Computed values

crystal & system & method & remark & change in work function on coating [eV] \\
\hline
adsorbate-free Al(111) surface & ordered monolayer of the phosphonic acid C11H25O3P (R-PO(OH)2 → RPO3H* + ½ H2, R = undecyl), coverage 4.84 molecules nm⁻², 1 per surface cell & r2SCAN+rVV10 on rev-vdW-DF2 geometries & this kind of calculation missed its lab check; such changes were mostly too negative; a thicker slab binds a little more weakly & -2.18 \\